Computed values

substrate-free Hf0.5Zr0.5O2 film 8 cation layers thick, cut parallel to the (112) plane of the tetragonal P42/nmc crystal, 3 H2O adsorbed on each side of the slab per 37 Å² cell, Hf and Zr on alternating planes, indexed to a 3.6 × 3.6 × 5.2 Å bulk cell by LDA on r2SCAN+rVV10 geometries (remark: not checked against measurements) => E_rel of the parent crystal (reference: bulk monoclinic P21/c) 84.7 meV per cation